DFT results

InGaZnO4 in the amorphous state, O atom (bonded to 4 In; 3.12 Å from the defect) at interstitial H (charge -1; as H on metal; nearest metals Ga at 1.8 Å, In at 2.0 Å, Ga at 2.9 Å, In at 2.9 Å and In at 3.0 Å) by LAK on r²SCAN geometries (remark: such values missed their lab check; a learned potential made the glass; usually not the lowest form at this charge) → ¹⁷O quadrupolar coupling constant C_Q -2.02 MHz